a-Ga-Zn-O (cation ratio Ga:Zn = 1:1), Ga atom (bonded to 4 O; 3.29 Å from the defect) at interstitial H (charge -1; as a hydroxyl; nearest metals Zn at 2.5 Å, Zn at 2.6 Å, Zn at 3.0 Å, Ga at 3.0 Å and Zn at 3.2 Å) by r2SCAN (remark: not checked against measurements; a learned potential made the glass; metals trap two of the electrons; without the cell's charged background, about 0.2 eV higher per unit of positive charge; with the core hole its sign may differ) => initial-state contribution to the Ga 1s binding energy shift from the average over Ga atoms in the defect-free film -0.25 eV, Ga 1s binding energy shift without final-state effects, relative to the same atom in the absence of the defect -0.03 eV